With HSE06, we obtain for Sr on the Hf site complexed with an O vacancy in polar orthorhombic HfO₂ (space group Pca2₁, #29) (charge +1, spin 1/2, on the O site with 3 Hf at a mean 2.10 Å, about C1 symmetry, nucleus: Hf with 7 O at 2.07 to 2.23 Å, 2.07 Å from the atom with the most spin) (remark: this charge is never the stable one; the electron may be partly the host's own; the isotropic part lacks core polarization) a Hf-177 isotropic HFCC of -12.7 MHz and a dipolar ¹⁷⁷Hf hyperfine coupling constant T (A∥ = a_iso + 2T) of -0.69 MHz.